harmonic transition-state theory on r²SCAN+rVV10//rev-vdW-DF2 run on reaction Ir(cod)(Cp)* + O* → Ir(cyclo[CCH2CH2CHCHCH2CH2CH])(Cp)* + OH* on Ir(111) precovered with 7.4 O per nm², 1.61 nm² cell, cod: 1,5-cyclooctadiene (remark: the same calculation in rev-vdW-DF2 missed its lab check on clean surfaces' barriers; the barrier may be too high, as the path starts above the reactants' lowest state; may be too fast, as any rise to the separated fragments isn't counted) finished: log10 of the forward rate constant in site⁻¹ s⁻¹ at 200 °C and unit coverages = -2.8, log10 of the forward rate constant in site⁻¹ s⁻¹ at 300 °C and unit coverages = 0.2, log10 of the forward rate constant in site⁻¹ s⁻¹ at 400 °C and unit coverages = 2.3
harmonic transition-state theory on rev-vdW-DF2 run on HCOOH(ads) → CHOH(ads) + O(ads) on Ru(0001) with 1.3 nm⁻² of preadsorbed 2,4-dimethylpentadienyl, 1.59 nm² cell, dmpd: 2,4-dimethylpentadienyl (remark: this method missed its lab check on clean surfaces' barriers) finished: log10(kf/s⁻¹) at 200 °C = 5.7, log10(kf/s⁻¹) at 300 °C = 6.9, log10(kf/s⁻¹) at 400 °C = 7.7
harmonic transition-state theory on RPBE//rev-vdW-DF2 run on the reaction CH3CH(CH2)OH* → CH3C(CH2)OH* + H* on Pt(111) finished: log10(kf/s⁻¹) at 200 °C = 11.3, log10(kf/s⁻¹) at 300 °C = 11.7, log10(kf/s⁻¹) at 400 °C = 12.0, common logarithm of the rate constant of the back reaction in s⁻¹ per site, at 300 °C and unit coverages = 8.7
harmonic transition-state theory on optB88-vdW//rev-vdW-DF2 run on HCN* → CH* + N*, Al/Cu-terminated η2-CuAl(001), axes b < c < a (remark: the same calculation in rev-vdW-DF2 missed its lab check on barriers; the barrier may be too low, as DFT didn't follow the whole path) finished: log10(kf/s⁻¹) at 200 °C = -5.4, log10(kf/s⁻¹) at 300 °C = -2.3, log10(kf/s⁻¹) at 400 °C = 0.0, common logarithm of the rate constant of the back reaction in s⁻¹ per site, at 300 °C and unit coverages = -2.6, log10 γ at 300 °C, γ = reaction probability per gas-surface collision = -6.0
harmonic transition-state theory on RPBE//rev-vdW-DF2 run on elementary step CH3NC(CH3)O* + * → CH3CNCH3* + O* on Cu(111) finished: log10(kf/s⁻¹) at 200 °C = -9.8, log10(kf/s⁻¹) at 300 °C = -5.9, log10(kf/s⁻¹) at 400 °C = -3.2, common logarithm of the rate constant of the back reaction in s⁻¹ per site, at 300 °C and unit coverages = 7.4
harmonic transition-state theory on optB88-vdW//rev-vdW-DF2 run on reaction AlH3(N(CH3)3)* → AlH2(N(CH3)3)* + H* on Al-terminated Al3Ti(110) precovered with 17.9 Ti per nm², supercell area of 1.4 nm² (remark: the same calculation in rev-vdW-DF2 missed its lab check on clean surfaces' barriers; the program warned about an electronic state; an adsorbed state may be short-lived; it may split as it lands; the surface itself rearranges; may be too fast, as any rise to the separated fragments isn't counted) finished: log10(kf/s⁻¹) at 200 °C = 13.0, log10(kf/s⁻¹) at 300 °C = 13.1, log10(kf/s⁻¹) at 400 °C = 13.1
harmonic transition-state theory on RPBE//rev-vdW-DF2 run on the reaction Al(EtCp)I2* → AlI2* + (EtCp)* on Al-terminated Ni2Al3(10-11) (remark: an adsorbate's ring lies on the surface, and has nearly left its metal) finished: log10(kf/s⁻¹) at 200 °C = 5.6, log10(kf/s⁻¹) at 300 °C = 6.8, log10(kf/s⁻¹) at 400 °C = 7.6
harmonic transition-state theory on RPBE//rev-vdW-DF2 run on step MoCl4* + B* → MoCl3* + BCl* on Mo(321) with a preadsorbed B coverage of 16.2 nm⁻², supercell area of 1.11 nm² (remark: a pose with a barely broken bond is lower; an adsorbed state may be short-lived; it may split as it lands; the search may have missed a lower arrangement of the layer; only an estimate, as no saddle converged; may be too fast, as any rise to the separated fragments isn't counted) finished: log10 of the forward rate constant in site⁻¹ s⁻¹ at 200 °C and unit coverages = 11.7, log10 of the forward rate constant in site⁻¹ s⁻¹ at 300 °C and unit coverages = 11.9, log10 of the forward rate constant in site⁻¹ s⁻¹ at 400 °C and unit coverages = 12.1
harmonic transition-state theory on optB88-vdW//rev-vdW-DF2 run on the reaction SiH3CH3* → CH3* + SiH3* on Ni/Si-terminated NiSi(111) precovered with 0.6 iPr-dad per nm², 1.54 nm² cell, iPr-dad: 1,4-diisopropyl-1,4-diazabutadiene (remark: the same calculation in rev-vdW-DF2 missed its lab check on clean surfaces' barriers; an adsorbed state may be short-lived; a lower path, on which other bonds change too, may exist) finished: log10(kf/s⁻¹) at 200 °C = -7.0, log10(kf/s⁻¹) at 300 °C = -3.8, log10(kf/s⁻¹) at 400 °C = -1.5
harmonic transition-state theory on rev-vdW-DF2 run on dissociation of adsorbed Si3H8 into adsorbed SiH3SiH2SiH2 and H on Co/Si-terminated CoSi(100) at a preadsorbed Si coverage of 13.7 nm⁻², supercell area of 1.17 nm² (remark: this method missed its lab check on clean surfaces' barriers) finished: log10(kf/s⁻¹) at 200 °C = 5.6, log10(kf/s⁻¹) at 300 °C = 6.7, log10(kf/s⁻¹) at 400 °C = 7.4, common logarithm of the rate constant of the back reaction in s⁻¹ per site, at 300 °C and unit coverages = -1.3, log10 γ at 300 °C, γ = reaction probability per gas-surface collision = -5.1
harmonic transition-state theory on rev-vdW-DF2 run on Si2H6* dissociation into SiH3SiH2* and H* on Si-terminated Mo3Si(110) with 17.0 preadsorbed O atoms per nm², supercell area of 1.35 nm² (remark: this method missed its lab check on clean surfaces' barriers; the surface itself rearranges; the layer rearranges into a lower form than its reference; it may split as it lands; the layer has a lower arrangement that the search missed; the barrier may be too high, as the path starts above the reactants' lowest state; counts from the reactant's rearranged layer; the top may be too high, as its layer is in a higher form than the reactant's; the search may have missed a lower arrangement of the layer; may include a further rebuilding of the surface) finished: log10(kf/s⁻¹) at 200 °C = -32.2, log10(kf/s⁻¹) at 300 °C = -24.4, log10(kf/s⁻¹) at 400 °C = -18.9
harmonic transition-state theory on RPBE//rev-vdW-DF2 run on the reaction C2* → 2 C* on Al-terminated NiAl(100) (remark: the saddle has no imaginary mode on a rigid slab) finished: log10(kf/s⁻¹) at 200 °C = -9.2, log10(kf/s⁻¹) at 300 °C = -5.3, log10(kf/s⁻¹) at 400 °C = -2.5, common logarithm of the rate constant of the back reaction in s⁻¹ per site, at 300 °C and unit coverages = -14.8